Calculated properties

crystal, symmetry, case, theory, remark, result
cubic Cu (copper), "Fm-3m, no. 225", "titanium atoms randomly occupying copper lattice sites, defect-to-lattice-site ratio 5.8:100", PBEsol, -, "root-mean-square displacement of atoms from their ideal lattice positions 0.05 Å; ε₁,max over all cells, relative to the perfect crystal at equal volume, ±2 points 0.5 %"
Si-rich a-SiN:H with 13 at.% H (Si₅₂N₅₆H₁₆ model), -, "reaction Si-H + HBr → Si-Br + H2 of one molecule with one Si-H bond, at one 1.49 Å bond picked as typical, with the attacked Si bonded to 2 H and 2 N, and the leaving H to 1 Si, at the transition state", r2SCAN+rVV10, the glass is a bond-switching model, Bader charge on the attacked Si atom 2.91 e; Bader effective charge of the departing H atom -0.40 e; atoms-in-molecules (AIM) net charge of the molecule's bromine -0.54 e; partial charge (Bader) on the transferred H 0.21 e
orthorhombic TiSi₂ (titanium disilicide), "Cmcm, no. 63", "vacancy-mediated iridium diffusion, on the Ti site, paired with a V_Ti, axes a < c < b", r2SCAN, -, "net atomic charge of Ir from Bader analysis, lowest-energy state -1.83 e; magnetic moment of the iridium atom in the minimum-energy configuration 0 Bohr magnetons; relaxation volume in the lowest-energy state -2.0 Å3; d_min(Ir-Si) in the lowest-energy configuration 2.38 Å"
rhombohedral lanthanum aluminium oxide, "R-3c, no. 167", gold interstitial, G₀W₀@r2SCAN + r2SCAN relaxation energies, "a lower state may be missing; spin-orbit coupling matters here, and is left out; less sure for a partly filled d or f shell; r2SCAN misplaces the host's 4f levels; a charge may not be stable; the host's gap may be too narrow; not converged with the cell's size; not checked against measurements", (2+/+) level relative to the valence band maximum 2.14 eV
HF-induced splitting of the Si–N bond in a water-solvated silicon nitride cluster (SiF₃-N(SiH₃)₂), -, "1 further explicit water, etchant at 1 mol/L, associative path", ωB97M-V/SMD//B3LYP-D4, this method missed its lab check, "ΔEel(separated reactants → reactant complex) -18.0 kJ/mol; Eel(TS1) − Eel(separated reactants) for Si–F bond formation with H transfer -12.5 kJ/mol; electronic energy change from the separated reactants to the first intermediate (adduct) -29.9 kJ/mol; electronic energy ΔE of the second TS (transfer of H) measured from the separated reactants -2.7 kJ/mol; INT2 (adduct) electronic energy relative to infinitely separated reactants -56.7 kJ/mol; relative electronic energy of TS3 (Si–O bond forming, separated reactants = 0) -46.7 kJ/mol"
"thermal ALD of CoSi2 on Co/Si-terminated CoSi2(110) from Co(EtCp)2, then SiHCl3, then H2", -, "doses: 10 Pa for 2 s then 100 Pa for 10 s then 100 Pa for 10 s, with 5 s purges", a mean-field microkinetic model on RPBE//rev-vdW-DF2 (worse than guessing on published processes), "this model missed its lab check; growth from the precursor alone may be false; the model has no sink for the precursor's carbon, so any that stays limits growth; some by-products' volatility is assumed; no growth of CoSi2; that may be false, as this functional puts deposition too far uphill; not yet steady", net Co deposition per ALD cycle at 200 °C -0.0070 atoms/nm²; net Si deposition per ALD cycle at 200 °C -0.014 atoms/nm²
zincblende zinc monoselenide, "F-43m, no. 216", "hydrogen interstitial neighboring a zinc vacancy defect, charge -1, C3v symmetry, local vibrational mode: the 2nd highest of 2, a bend or wag of H across its bond to Se, 2-fold degenerate", r2SCAN, -, change in harmonic wavenumber upon deuteration at the defect's H site -135.5 1/cm; harmonic frequency ratio r = ω(H)/ω(D) for deuterium substitution of the defect's hydrogen 1.385
amorphous Nb2O5, -, "reaction Nb-O + NH3 → Nb-NH2 + H-O of one molecule with one Nb-O bond, at one 2.01 Å bond picked as typical, with the attacked Nb bonded to 5 O, and the leaving O to 3 Nb at angles of 105° and 124° to the bond", transition-state theory on r2SCAN+rVV10, "not checked against measurements; a learned potential made the glass; other bonds change too; may be several orders of magnitude too high; the search is unsure in glasses with a metal; includes the molecule's move from another atom, where it may react more easily; rough, as the saddle's unstable mode wasn't resolved; no tunnelling or back reaction", "log10 of the reaction rate constant k in s⁻¹ at 25 °C, starting from the molecular precursor state beside the bond -16.7"
HBr/β-Si₃N₄(10-10) (3.0 molecules nm⁻² adsorbed on the clean surface), -, A = 1.32 nm² per surface cell, r2SCAN+rVV10, "a rebuilt layer, which a real surface needn't reach", "vacuum-referenced VBM of the slab's upper half -5.80 eV; lowest unoccupied state in the upper half of the slab, referenced to the vacuum level -2.36 eV"
gas-phase reaction between TiI₄ and GeH₃ yielding TiI₃ and GeH₃I by abstraction, -, -, ωB97X-D3(BJ), -, "reaction entropy ΔSr (298 K, 1 bar) 25.4 J/(mol K); change in zero-point energy on reaction 7.0 kJ/mol"
CH₂OH adsorbed on Si-terminated ZrSi₂(021) (axes c < a < b), -, -, rev-vdW-DF2, -, "Bader charge on the adsorbate (net) -0.68 e; adsorbate-induced work function change, one adsorbate per 0.92 nm² -0.49 eV; maximum harmonic vibrational wavenumber of the adsorbate 3498 1/cm"
In₂O₃ in the amorphous state, -, "O atom (bonded to 3 In; 3.91 Å from the defect) at an O vacancy holding one H (charge +1; as H on metal; the missing O was bonded to 3 In; nearest metals In at 2.1 Å, In at 2.2 Å, In at 2.3 Å, In at 3.1 Å and In at 3.2 Å)", r2SCAN, such values missed their lab check; a learned potential made the glass, C_Q (e²qQ/h) of ¹⁷O 6.18 MHz; quadrupolar asymmetry parameter ηQ 0.18
interstitial O near the a-SiO₂/a-InGaZnO₄ interface, -, "site in a-SiO₂ at 1.8 Å from interface no. 1, coordinated by 2 Si in the +2 state and by 2 Si in the -2 state", HSE06, one site in one model; the defect moves or rebonds away from this site, "net spin moment, q = +1 1 Bohr magnetons; shortest bond distance from the O atom, to a neighbouring Si, charge state +1 1.609 Å; IAO atomic charge of O for the defect in charge state +1 -0.91 e; largest Hirshfeld atomic magnetic moment, on O, in charge state +1 0.69 Bohr magnetons"
polar orthorhombic (Pca21) HfO2 with Ti on 12.5% of the cation sites, -, "clamped to the polar phase's (111) plane at +2% biaxial strain, in its own lowest orientation, one quasi-random Hf28Ti4O64 cell", LDA, not checked against measurements, energy relative to the polar o-phase (Pca2_1) film 0.0 meV per formula unit
Si₃N₄ layer on the (001) surface of silicon, -, Si atom (bonded to 4 N at 1.72 to 1.78 Å; 2.7 Å from the defect's centre; 3.8 Å into the amorphous Si3N4 from the interface) at an N vacancy (charge +1; 1.6 Å into the amorphous Si3N4 from the interface) in a stack, HSE06, one small model of the interface, "silicon partial atomic charge (IAO scheme, ground state) 1.48 e"
iodine-doped 2H-MoTe₂ (P63/mmc) at a doping concentration of 1.6×10²¹ cm⁻³ (6.25% of Te sites), -, "bulk, neutral dopants in a periodic supercell, pristine r2SCAN+rVV10 lattice constants, 3m site symmetry, SOC neglected", HSE06 on r2SCAN+rVV10 geometries, "not checked against measurements; another form is close in energy, and other methods may prefer it; its carriers are neither clearly free nor bound", "valence-band shift ΔEv relative to the undoped crystal, aligned at the host cores -0.083 eV; unfolded spectral weight of the valence band maximum 93 %; percentage contribution of iodine to the valence band maximum (VBM) 0.4 %"
O vacancy with added H near the interface of amorphous Al₂O₃ on β-Ga₂O₃(-201), -, site 3.3 Å deep in the β-Ga₂O₃ layer from interface 1, r2SCAN, one site in one model; this method missed its lab check, "gallium-hydrogen bond length, charge state +1 1.618 Å; harmonic Ga-H stretch frequency at charge +1 1649 1/cm; anharmonic Ga-H stretch wavenumber, charge state +1 1593 1/cm; harmonic Ga-D stretching-mode wavenumber in the +1 charge state 1174 1/cm; anharmonic Ga-D stretching frequency, charge state +1 1146 1/cm"
H elimination from cyclo[CH₂CH₂CHCHCH]* to give CpH* and H* over Al-terminated NiAl(100), -, -, harmonic transition-state theory on RPBE//rev-vdW-DF2, "the barrier may be too low, as DFT didn't follow the whole path", "log10 of the forward rate coefficient in s⁻¹ at 200 °C 4.8; log10 of the forward rate coefficient in s⁻¹ at 300 °C 6.4; log10 of the forward rate coefficient in s⁻¹ at 400 °C 7.4; log10(k_rev/s⁻¹) at 300 °C, per site at unit coverages 2.5"
O vacancy near the interface of SiO₂ deposited on the polar faces of Al₀.₂₅Ga₀.₇₅N, -, "1.1 Å into the amorphous SiO2 from interface 2, the N face, (000-1), of Al0.25Ga0.75N against SiO2, total charge 0, reaction: Si-Si + H2 → Si-H + H-Si", RPBE, one path at one site in one model; not checked against measurements, "Ea (forward) 2.50 eV; back-reaction barrier, Eb,rev 1.57 eV; reaction energy (negative = exothermic) 0.92 eV"
"W(110), with half a layer of O in threefold hollows (2×1)", -, "C atom (in C2H6N; bonded to 3 H and N; one of 2 alike) of the adsorbed product of the step Hf(NMe2)4 → Hf(NMe2)3* + NMe2*, coverage 0.88 per nm²", RPBE ΔSCF on r2SCAN+rVV10 geometries, not checked against measurements; the product may have lower forms, "core-level C 1s binding-energy shift (relative to C bonded to 3 H and N in gaseous Hf(NMe2)4, a mean over 8 such atoms, after adding the adsorbate-free surface's work function) -0.70 eV"
clean β-Ga₂O₃(010) surface, -, "F atom (bonded to Mo; F-Mo 1.81 Å; one of 2 alike) of intact adsorbed MoF6, adsorbed at a surface density of 0.73 × 10¹⁴ per cm²", HSE06 ΔSCF on r2SCAN+rVV10 geometries, "not checked against measurements; the surface is metastable, as it has a lower form; partly dissociated, with a bond stretched by over 18%; at best metastable, as a reacted form is lower; a bond of the surface opens; less sure, as electrons probably drifted into a level that the hole pulls down", F 1s XPS chemical shift referenced to the F atom bonded to Mo in the free MoF₆ molecule -2.21 eV
monoclinic HfO2, P21/c, "F on O's site next to Y on Hf's site, in its lowest form at each charge", HSE06, not checked against measurements, "lowest eigenvalue of the elastic dipole tensor in charge state 0 (positive for lattice expansion) 5.4 eV; intermediate eigenvalue of the elastic dipole tensor in charge state 0 (positive for lattice expansion) 8.6 eV; P1 in the 0 charge state (elastic dipole principal values ordered P1 ≥ P2 ≥ P3, positive for dilatation of the crystal) 12.5 eV"
2H-molybdenum(IV) telluride, "P6₃/mmc, no. 194", sodium incorporated on the molybdenum sublattice, DD-RSH-CAM, this charge state isn't settled, dNN(Na–Te) at q = 0 2.87 Å; displacement of Na from the lattice site in charge state 0 0.17 Å; dNN(Na–Te) at q = -1 2.85 Å; displacement of Na from the lattice site in charge state -1 0.17 Å; dNN(Na–Te) at q = -2 2.84 Å; displacement of Na from the lattice site in charge state -2 0.18 Å
Si-site-doped SiGe (F-43m) with 3.7×10²⁰ Tl atoms per cm³ (1.56% of that sublattice), -, "ordered alloy supercell, periodic charge-neutral doping, pristine r2SCAN lattice constants, SOC not included", TASK on r2SCAN geometries, not checked against measurements, p/NA 1